Computed values

compound & space group & method & theoretical band gap [eV] \\
\hline
SnNi$_{2}$Pu$_{2}$ & P4/mbm & r²SCAN & 0.00 \\